DFT results

otherwise clean silicon (001)-(2×1) surface, reaction PH2* → PH* + H* (decomposition of an adsorbed fragment; the group's H moves to a surface Si atom that is two bonds from its site, and its P atom bonds to a surface Si atom that is two bonds from its site) at the two atoms of one dimer (Si-PH2 and Si-H), surface cell area 2.36 nm² by transition-state theory on HSE06-D3(BJ)//r²SCAN+rVV10 (remark: r2SCAN+rVV10 missed its lab check on barriers; a bare dimer is flat rather than buckled in some state; a spin crossing wasn't calculated) → log10 of the rate constant in s⁻¹ at 400 °C 4.7, log10 of the rate constant in s⁻¹ at 600 °C 6.5, log10 of the rate constant in s⁻¹ at 800 °C 7.7, log10 of the rate constant in s⁻¹ at 1000 °C 8.5
α-cristobalite SiO2(101) with 4.9 single silanols per nm², reaction O-Si(OEt)3* → O-Si(OH)(OEt)2* + CH2=CH2 (alkene elimination; following O-H* + Si(OEt)4 → O-Si(OEt)3* + EtOH; the grafted Si is bonded to one O of the surface), 1.63 nm² cell by transition-state theory on ωB97M-V//r²SCAN+rVV10 with a CCSD(T) cluster correction (remark: not checked against measurements) → log10 of the rate constant in s⁻¹ at 100 °C -18.1, log10 of the rate constant in s⁻¹ at 200 °C -11.6, log10 of the rate constant in s⁻¹ at 300 °C -7.3, log10 of the rate constant in s⁻¹ at 400 °C -4.3
otherwise H-terminated Si(110), reaction SiH2Cl2(g) → SiH2Cl* + Cl* (dissociative adsorption; SiH2Cl goes to the Ge atom and Cl to the Si atom) at two bonded surface atoms (bare Si and bare Ge), surface cell area 1.25 nm² by transition-state theory on HSE06-D3(BJ)//r²SCAN+rVV10 (remark: r2SCAN+rVV10 missed its lab check on barriers) → common logarithm of the rate constant in s⁻¹ for the adsorbed reactant to cross the barrier at 800 °C 10.7, common logarithm of the rate constant in s⁻¹ for the adsorbed reactant to cross the barrier at 1000 °C 10.9